Computed values

cubic Dy3Al5O12 (dysprosium aluminum oxide) [Ia-3d] / HSEsol (remark: 4f levels left out) / calculated energy band gap 6.15 eV
orthorhombic AgZnGaSe3 (silver zinc gallium selenide) [C222_1] / r2SCAN+rVV10 / formation energy from the elements -0.61 eV/atom
triclinic TeSe [P1] / r²SCAN / cell volume per atom 32.4 Å3/atom
Be16Te7SeS8 [I-4] / r2SCANh / calculated energy band gap 3.16 eV
Ti5Si4 [P41212] / r²SCAN / magnetic moment 0.00 μB/atom
hexagonal Nd10In3Te3 (neodymium indium telluride) [P-62m] / r2SCAN+rVV10 / shear elastic modulus 32 GPa / elastic modulus 81 GPa
monoclinic intermetallic Zr2ZnGa3(31-1) surface [Cm] / r²SCAN / specific surface energy 1.48 J/m²
monoclinic BaGa2As2 (barium gallium arsenide) [P2_1/c], (121) face / the study of adsorption in HSE06 (starting from r2SCAN's structures) / HSE06 adsorption energy of O -0.28 eV / HSE06 adsorption energy of S -0.87 eV / HSE06 adsorption energy of O relative to that of S 0.59 eV